DFT results

P replacing Si in beta-Si3N4 (spin state with total moment 1 μB for defect charge 0 and 0 μB for defect charge -1, metastable form of the defect at charge 0) was studied in r2SCAN + one-dimensional multiphonon theory with HSE06 coupling (remark: one charge is never the lowest (negative U); it has rearranged away from the named sites; one vibration describes it poorly; other routes probably dominate; such values missed their lab check badly, and real capture can be far faster), where its hole-capture cross section of the -1 charge state at 300 K, direct multiphonon process equals 2.2e-16 cm².
Within ωB97X-D3(BJ), the gas-phase addition MoO2Cl2 + H2O → MoO(OH)2Cl2 is found to have a Hirshfeld charge q_Mo in reactant 1 of 0.89 e, a separation between the H and O atoms of the second reactant's reacting bond of 0.96 Å and a Mayer bond order of the reacting H-O bond in the second reactant of 1.00.
Within DFT-PBEsol, the polar Pca2₁ phase of ZrO2 with 6.25 cat.% Gd and compensating vacancies on 1.56% of O sites (epitaxially strained to the (001) plane of the polar phase at -3% biaxial strain, in its own lowest-energy orientation, single Zr30Gd2O63 SQS) (remark: not checked against measurements) is found to have a shortest cell edge in the pseudocubic setting of 4.924 Å, an intermediate axis length of the pseudocubic unit cell of 5.104 Å and a length of the longest pseudocubic cell edge of 5.334 Å.
the gas-phase reaction PCl3 + H2O → PCl2(OH) + HCl was studied in ωB97M-V//PBE0-D3(BJ) (remark: not checked against measurements; the barrier from the reactants' complex may be much higher), where its enthalpy of activation at 298 K (one step, relative to separated reactants) equals 177.7 kJ mol⁻¹, its Gibbs free energy of activation at 298 K and 1 bar (one step, relative to separated reactants) equals 219 kJ mol⁻¹, its Gibbs free energy of activation at 500 K and 1 bar (one step, relative to separated reactants) equals 248 kJ mol⁻¹ and its Gibbs free energy of activation at 700 K and 1 bar (one step, relative to separated reactants) equals 278 kJ mol⁻¹.
Within RPBE//rev-vdW-DF2, the reaction CH3CH* → CH2CH* + H* on Si-terminated NiSi2(111) (remark: not checked against measurements) is found to have a ΔEr (each adsorbed species calculated separately) of -0.16 eV.
W on Y's site in cubic Y2O3 [Ia-3] (on the 8a site with 6 O neighbours at a mean 2.28 Å) was studied in DD-RSH-CAM, where its shortest W–O separation, defect charge +3 equals 1.93 Å, its off-center distance of the W dopant, charge state +3 equals 0.00 Å, its shortest W–O separation, defect charge +2 equals 2.00 Å, its off-center distance of the W dopant, charge state +2 equals 0.00 Å, its shortest W–O separation, defect charge +1 equals 2.06 Å and its off-center distance of the W dopant, charge state +1 equals 0.00 Å.
A surface O atom (bonded to 3 Hf, and to Al of the adsorbate; 2.9 Å below the adsorbate-free surface's top heavy atom) beside intact adsorbed AlMe2(OiPr) on OH-terminated amorphous HfO2 (6.7 OH nm⁻²) (surface coverage 0.84 nm⁻²) was studied in HSE06 ΔSCF on r2SCAN+rVV10 geometries (remark: its lab check passed, but had no case like this; one small patch, and a learned potential made the glass), where its O 1s core ionization energy (relative to the vacuum level of the surface with no adsorbate, calibrated using one experimental peak) equals 535.23 eV and its XPS chemical shift of O 1s from the substrate component equals 0.88 eV.
Within DFT-r2SCAN, an O atom (bonded to 3 In and 1 Ga at 1.86 to 2.59 Å) in amorphous In-Ga-Zn oxide (In:Ga:Zn = 4:1:1) (defect-free, quenched sample 4) (remark: such values missed their lab check; a learned potential made the glass) is found to have a ¹⁷O QCC (C_Q) of -3.24 MHz and a quadrupolar asymmetry of 0.80.